NiAu2Ag3Pd6In3 (Cm) by DFT-PBEsol → total magnetic moment per atom 0.0 μB per atom
ScTiSi (P4/nmm) by vdW-DF-cx → mean atomic volume 18 Å³/atom
CaCu2Ge (P63/mmc), (10-10) surface, 7.1 Å film by DFT-r2SCAN (remark: doubtful) → density of states N(E) averaged over approximately EF ± 0.2 eV 0.235 states/eV per atom
Ti4Pt3NiGe4 (Amm2), As substitutional on Ge (AsGe) (next to 4 Pt), on 1 of 8 sublattice sites by PET-MAD-S 1.6 (machine-learned potential) → ΔE_sub -0.1 eV
ZnSi2O5 (Cmcm) by MACE-MPA-0+D3(BJ) (machine-learned potential) → mean atomic volume 10 Å³/atom
TiCo2Al5 (I4/mmm), Ru substitutional on Co (RuCo), on 1 of 8 sublattice sites by TM → density of states N(E) averaged over approximately EF ± 0.4 eV 0.488 states/eV per atom
MnRh2Si (I4/mmm) by PBEsol+DMFT → highest long-lived on-site d-electron moment in the paramagnetic (PM) phase 3.766 μ_B, maximum short-time (τ = 0) d-shell moment 3.892 μ_B
YRhZn (P-62m) by DFT-r2SCAN → unit cell dimension a 7.100 Å, c-axis length 3.865 Å, ρ 7.594 g/cm^3, mean nearest-neighbour distance 2.728 Å, shortest interatomic distance 2.606 Å
MnFeAl2 (Fm-3m), neutral Fe antisite on the Al site (FeAl), 32-atom host supercell by DFT-PBEsol → density of states N(E) averaged over approximately EF ± 0.4 eV 1.006 states/eV per atom, near-EF spin polarization -61.13 %, maximum site-projected spin moment 2.077 μ_B
Mg3Y3CuSi2 (P-62m) by DFT-r2SCAN → unit cell dimension a 7.190 Å, c-axis length 4.266 Å
Co3Al3Si4 (Im-3m) by DFT-r2SCAN → density of states N(E) averaged over approximately EF ± 0.4 eV 0.273 states/eV per atom
GaAlBN3 (P21), Ge substitutional on B (GeB), on 1 of 6 sublattice sites by r2SCAN+D3(BJ) → net spin magnetic moment per cell 1 μ_B, maximum site-projected spin moment 0.144 μ_B
In5AsSb4 (Imm2) by HISS → calculated lowest direct bandgap 0.439 eV
Pd7ZnSb2As2 (C2/m), Ga substitutional on Zn (GaZn), on 1 of 4 sublattice sites by BEEF-vdW (remark: doubtful: it includes the strain energy of another functional's geometry) → ΔE_sub -0.6 eV
HgHI (P1), sheet, 1 layer by PBEsol+D3 → ionization potential (IP) 6.1 eV
AsNbO4 (Pc), Cl substituting for O (site 3 of 4), 1 in 16 by DFT-HSE06 → unit cell dimension a 5.280 Å, cell length b 5.563 Å, c-axis length 5.833 Å, average distance from the impurity site to the 2 nearest atoms 2.400 Å, change in cell volume per atom 7.167 %
IrCo (Pnma) by DFT-HSE06 → total magnetic moment per atom 1.6 μB per atom
La2SnGe2 (P4/mbm), neutral La antisite on the Sn site (LaSn), vs. pure elements, 30 atoms/cell by DFT-r2SCAN → formation energy E_f 0.1 eV
Y8P3S4 (C2/m) by DFT-r2SCAN → unit cell dimension a 11.11 Å, cell length b 11.13 Å, c-axis length 7.860 Å
Hf3Zr2S8Te2 (P-3m1), Cl substituting for S (site 1 of 4), 1 in 32 by rVV10 → density of states N(E) averaged over approximately EF ± 0.4 eV 0.270 states/eV per atom
AgCd2AlTe4 (I-42m) by DFT-r2SCAN → unit cell dimension a 6.471 Å, c-axis length 12.59 Å
Ni5CuAl4(110) slab (P4/mmm), thickness t = 4.1 Å by DFT-HSE06 → density of states N(E) averaged over approximately EF ± 0.2 eV 0.423 states/eV per atom
MoRu7 (P-6m2), (11-20) surface, 6.8 Å film by DFT-r2SCAN → γ_surf 3.4 J/m²
CaMgAuIn(010) slab (Cmc21), thickness t = 15.6 Å by DFT-PBEsol → work function φ 2.9 eV